DFT results

Formula & Space group & Method & ε$_{elec}$ from r2SCAN \\
\hline
LiZnPS$_{4}$ & I$\bar{4}$ & r²SCAN & 4.60 \\
BaCu$_{2}$Se$_{2}$ & Pnma & r²SCAN & 9.00 \\